r²SCAN predicts that LaMg7Al5 (space group Imm2, no. 44) has an average volume per atom of 20.9 Å3/atom. r²SCAN gives Ca4MgAl10C10 (space group R3m) a magnetization M of 0.00 μB/atom. r²SCAN gives B19 WIr (space group Pmma) a D_calc of 20.99 g/cm^3, a ΔE vs. competing phases of -26 meV atom⁻¹, a crystal binding energy relative to isolated atoms of 7.85 eV/atom and a DOS(EF) of 0.59 per eV per atom. r²SCAN predicts that Pb2Cu3InO7 (space group Pmmm, no. 47) has a formation enthalpy of -0.97 eV/atom. HSE06 predicts that Ba3V2S8 (space group I-43d, no. 220) has a calculated smallest direct gap of 2.55 eV. r²SCAN predicts that Pr2NiAs2 (space group P6_3/mmc, no. 194) has an electrical resistivity at 300 K of 57.1 micro-ohm cm. r²SCAN gives Zn2AlPN4 (space group I-4, no. 82) a bulk modulus B0 of 204 GPa. r2SCAN+rVV10 predicts that BaGaP2N5 (space group P2_12_12_1, no. 19) has a magnetization M of 0.00 μB/atom. r2SCAN+DMFT at 600 K with a fixed double counting gives MnFeSi2 (space group P2_1, no. 4) (double counting: fixed, bands: r2scan, kelvin: 600) a resistivity change with the assumed scattering rate scaled by 0.1 of 35 % and an electronic contribution to the thermal conductivity of the paramagnetic phase at 600 K (DMFT) of 4.9 W/(m K). Boltzmann equation in r2SCAN gives Ca3CoN3 (space group P6_3/m, no. 176) (remark: without scattering by spins) a max/min LTC anisotropy at room temperature (DFT-r2SCAN + BTE) of 1.43, a κ_lat along the lowest-conductivity axis (T = 300 K, BTE, r²SCAN) of 7.37 W/(m K) and an average lattice thermal conductivity at room temperature (r2SCAN) of 8.44 W/(m K). ensemble Monte Carlo (on r2SCAN's valleys corrected by HSE06) gives chalcopyrite ZnGeAs2 (bands: hse06, direction: fastest, kelvin: 300, field: 100, length: 50) an average electron velocity over the first 50 nm at 100 kV/cm of 3.80 10⁷ cm/s and an electron mobility parallel to the electric field (Monte Carlo) of 16000 cm²/(V s). Meep, on r2SCAN+U with the gap of HSE06 gives Rh11VO18 (space group P3, no. 143) a wire grid polarizer contrast ratio at 365 nm of 34.3 dB and a wire-grid polarizer transmittance at 365 nm of 59 %.